Compound, System, Theory, Remark, E_seg relative to a substitutional site in bulk CoSi (negative if bound) [eV]
Mn substituting for Si at the coincidence interface of B20 CoSi(001) with O-terminated α-quartz SiO2(0001), "substituting for Si 0.3 Å from the interface plane, one solute atom per 1.54 nm², matched at 8:7 surface cells, rotated by 0°, SiO2 strained by 2.9% and 1.8%", r2SCAN, "not checked against measurements; an idealized interface, with no sites tried inside the SiO2; the partner has distorted; r2SCAN probably overstates its magnetism; the host has moments that may be an artifact; the interface was relaxed in a higher electronic state", -1.38